Calculated properties

GGA-PBEsol gives La4Se2TeTi [No. 139] a volume of 29.3 Å³ per atom.